r2SCAN meta-GGA run on Li3Mg2Ni2RuO8 (Cmm2), (010) surface (remark: may be polar) finished: specific surface energy = 1.24 J/m^2
r2SCAN meta-GGA run on Ag₂MnCO₂F₆ (P1̄), (011) slab finished: specific surface energy = 0.16 J/m^2
r2SCAN meta-GGA run on intermetallic Mo₃Mn (P4/mmm), (103) slab finished: specific surface energy = 2.75 J/m^2
r2SCAN+rVV10 run on Al2BiP (I-42d), (112) surface finished: specific surface energy = 0.90 J/m^2
r2SCAN+rVV10 run on magnesium aluminum selenide MgAl₂Se₄ (Pnma), (100) slab finished: specific surface energy = 0.55 J/m^2
r2SCAN meta-GGA run on intermetallic Ta₄Mn₅CoAl₂ (C2/m), (111̄) slab finished: specific surface energy = 2.53 J/m^2
r2SCAN meta-GGA run on intermetallic Co₆RhPd (Fm3̄m), (111) slab finished: specific surface energy = 2.09 J/m^2
r2SCAN+rVV10 run on BiHg3Se3SBr (P63mc), (11-20) surface finished: specific surface energy = 0.45 J/m^2
r2SCAN meta-GGA run on Cu2ZnSiSeS3 (Cm), (221) surface finished: specific surface energy = 0.55 J/m^2
r2SCAN meta-GGA run on intermetallic ScMnNi₄ (F4̄3m), (311) slab finished: specific surface energy = 2.12 J/m^2
r2SCAN+rVV10 run on Hg₃Cd₄Te₆I₂ (Cm), (310) slab finished: specific surface energy = 0.28 J/m^2
r2SCAN meta-GGA run on SrCaScRuO₆ (P2₁), (110) slab finished: specific surface energy = 1.31 J/m^2
r2SCAN meta-GGA run on Ta2Co9Si (P-3m1), (20-21) surface finished: specific surface energy = 2.31 J/m^2
r2SCAN meta-GGA run on double perovskite Cs₂BiCuCl₆ (Fm3̄m), (210) slab (remark: perhaps lowered by a distortion) finished: specific surface energy = 0.20 J/m^2
r2SCAN+rVV10 run on LaSbS (P2₁/m), (001) slab finished: specific surface energy = 0.81 J/m^2
r2SCAN meta-GGA run on intermetallic Ca₂MnAl₃ (P4₃32), (110) slab finished: specific surface energy = 1.09 J/m^2
r2SCAN meta-GGA run on intermetallic Fe₂Pd₃CuAl₆ (Immm), (001) slab finished: specific surface energy = 1.53 J/m^2
r2SCAN+rVV10 run on bismuth beryllium chloride Bi₂Be₃Cl₁₂ (Amm2), (001) slab finished: specific surface energy = 0.07 J/m^2
r2SCAN+rVV10 run on Ga₄Se₃S (P3m1), (011̄7) slab (remark: may be polar) finished: specific surface energy = 0.71 J/m^2
r2SCAN meta-GGA run on intermetallic MnFeCo₂Al₃ (I4mm), (107) slab finished: specific surface energy = 2.16 J/m^2
r2SCAN meta-GGA run on intermetallic MnPdGa (P6₃/mmc), (101̄2) slab finished: specific surface energy = 1.31 J/m^2
r2SCAN meta-GGA run on lithium ruthenium vanadium oxide Li₂RuVO₆ (Pc), (101) slab (remark: may be polar) finished: specific surface energy = 0.99 J/m^2
r2SCAN meta-GGA run on Lu2TiTa2Ru10Sn5 (I4/mmm), (101) surface finished: specific surface energy = 2.18 J/m^2
r2SCAN meta-GGA run on titanium nitride Ti₄N₅ (I4/m), (001) slab finished: specific surface energy = 1.28 J/m^2
r2SCAN meta-GGA run on CaAlSi₄N₇ (P6₃mc), (101̄0) slab finished: specific surface energy = 2.35 J/m^2
r2SCAN meta-GGA run on L12 HfPt3 (Pm-3m), (211) surface finished: specific surface energy = 2.34 J/m^2
r2SCAN meta-GGA run on Sc3SiB4 (P-6m2), (10-13) surface finished: specific surface energy = 1.91 J/m^2
r2SCAN meta-GGA run on scandium manganese silicide Sc₂Mn₃Si (C2), (110) slab finished: specific surface energy = 1.86 J/m^2
r2SCAN meta-GGA run on intermetallic LiHfPtAl (F4̄3m), (331) slab (remark: may be polar) finished: specific surface energy = 1.92 J/m^2
r2SCAN meta-GGA run on IrTeO6 (R-3), (01-12) surface finished: specific surface energy = 0.75 J/m^2
r2SCAN+rVV10 run on Ag₂Mn₄GeTe₃ (P4̄m2), (102) slab finished: specific surface energy = 0.40 J/m^2
r2SCAN meta-GGA run on intermetallic MgAu (I4₁/amd), (116) slab finished: specific surface energy = 0.99 J/m^2